crystal  space group  case  method  result
Ti4TaV3Mn2  Amm2  +1% uniaxial strain along [100]  HSE06  calculated Eg 0.00 eV
W2NiAl3  R-3m  -  HSE06  lowest ω_opt(Γ) (< 0 if imaginary) 115.2 cm⁻¹